- zinc-blende CdTe (F-43m), on the r2SCAN+rVV10 structure: r²SCAN (remark: of the electrons alone, at long wavelengths) refractive index n 2.74, birefringence 0.000; vs experiment: refractive index = 2.74 (at 1550 nm)
- tetragonal scheelite BiVO4 (I41/a, #88): BLYP (remark: of the electrons alone, at long wavelengths) refractive index n 2.60, birefringence 0.216; vs experiment: BiVO4 (phase not stated): refractive index = 2.45 (single crystal, at 670 nm, mean refractive index)